When a zirconium–oxygen divacancy in ZrHfO$_{4}$ in Pc (O site, CN = 2 Hf + 1 Zr, ⟨d⟩ = 2.11 Å, M = 1 μB (q = +1) and 0 μB (q = 0), metastable geometry for q = 0) is calculated with HISS (remark: the host also self-traps holes; such values missed their lab check), the vertical optical emission energy, defect to valence band, charge 0 before capture is 0.41 eV and the vertical optical transition energy for hole ionization at q = +1 is 3.80 eV.